First-principles data

(100)-oriented Zn2La2SbAsO2 surface in P4mm, top layer LaZnSbO, then LaZnAsO, from the bulk band edges
functional: hybrid DFT (HSE06)
VBM depth below vacuum: 3.9 eV

BiCaCsO3 in P21/m
functional: r2SCAN+rVV10
cell volume per atom: 22 Å³ per atom

tungstic oxide (WO3) in P-421m, carbon substituting for oxygen, reduced coordinates (0.24, 0.74, 0.51), position 4e
functional: hybrid DFT (HSE06)
remark: further charges may be stable; The perfect crystal gains by a distortion that a defect or a carrier set off in another calculation, so it is probably unstable at 0 K, and these numbers are for the undistorted form
transition level (4+/3+) above Ev: 2.31 eV
transition level (4+/3+) below Ec: 0.17 eV
triple donor level (3+/2+) above Ev: 2.38 eV
triple donor level (3+/2+) below Ec: 0.10 eV
double donor level (2+/+) above Ev: 2.44 eV
double donor level (2+/+) below Ec: 0.04 eV

(210)-oriented MnZrP surface in Pnma, top layer P, then Zr
functional: DFT (r2SCAN)
surface energy σ: 1.7 J/m^2

(101)-oriented Ta5B2P surface in I4/mcm, top layer a half-occupied layer of P, then Ta
functional: DFT (r2SCAN)
surface energy σ: 3.3 J/m^2

(10-12)-oriented NbCrBa2O6 surface in P63/mmc, top layer a half-occupied layer of O, then Nb
functional: r2SCAN+U
Cr magnetic moment (topmost sites, within atomic spheres): 2.12 μ_B

zinc-blende CdS in F-43m, N on S's site
functional: r2SCAN with HSE06 band edges
ZPL energy for electron capture by the 0 charge state: 1.44 eV
dFC (electron capture, initial charge state 0): 0.40 eV
mean phonon energy of the q → q − 1 electron-capture transition with q = 0: 27 meV
lower limit of the Huang-Rhys parameter for electron capture at q = 0: 14.7
classical barrier for nonradiative electron capture in the 0 charge state: 0.67 eV
PL band maximum ħω_max for radiative capture of a CBM electron in charge state 0: 1.04 eV

MgNi2O4 in I41/a, (101) surface, ending in 2 O over Mg, from the bulk band edges
functional: DFT (r2SCAN)
conduction band minimum below the vacuum level: 6.2 eV

Al2GaN3 in Cc, aluminum self-interstitial
functional: hybrid DFT (HSE06)
transition level (3+/+) above Ev: 3.44 eV
transition level (3+/+) below Ec: 1.13 eV
donor level (+/0) above Ev: 4.15 eV
donor level (+/0) below Ec: 0.42 eV

ZnCdGe2P4 in I-4, germanium on the zinc site
functional: r2SCAN with HSE06 band edges
double donor level (2+/+) above Ev: 0.90 eV
double donor level (2+/+) below Ec: 0.95 eV
donor level (+/0) above Ev: 1.20 eV
donor level (+/0) below Ec: 0.64 eV

hafnium orthosilicate (HfSiO4) in I41/amd, phosphorus–vacancy defect pair (P_Si–v_Hf)
functional: hybrid DFT (HSE06)
remark: the host may rearrange around P_Si–v_Hf(+2); P_Si–v_Hf can rearrange into a lower defect; the host may rearrange around v_Hf(+2)
binding energy of the complex (EF at the VBM, positive if bound): -0.36 eV

magnesium tin nitride (MgSnN2) in Pna21, nitrogen on the tin site, Δμ from equilibrium with the host's decomposition products
functional: r2SCAN with HSE06 band edges
defect formation energy ΔHD,q (q = +1, EF = EV): 5.38 eV
defect formation energy ΔHD,q (q = -1, EF = EV): 9.73 eV